Compound & Space group & Theory & Result \\
\hline
SnGe5N8 & R-3m & DFT (LDA) & E_f -0.24 eV per atom \\
B8N7P & Pm & PET-MAD-S 1.6 (machine-learned potential) & volume 6.6 Å³ per atom \\